First-principles data

r2SCAN ΔSCF on r2SCAN+rVV10 geometries predicts that a Cl atom (in C3H8ClOSi; bonded to Si; accepting an H bond from O) of the adsorbed product of the step O-Si(nPr)Cl2* + H2O → O-Si(nPr)Cl(OH)* + HCl (earlier: Si(nPr)Cl3 binds at O-H and loses Cl as HCl) on amorphous SiO2 with 4.1 OH per nm² (coverage 0.69 per nm²) (remark: not checked against measurements; one small patch, and a learned potential made the glass; the surface is metastable, as it has a lower form; the product may have lower forms) has a core-level Cl 2p3/2 binding-energy shift (relative to Cl bonded to Si in gaseous Si(nPr)Cl3) of -0.57 eV, an initial-state part of the Cl 2p3/2 shift (relative to Cl bonded to Si in gaseous Si(nPr)Cl3) of 0.12 eV and a final-state (screening) part of the Cl 2p3/2 shift (relative to Cl bonded to Si in gaseous Si(nPr)Cl3) of -0.69 eV.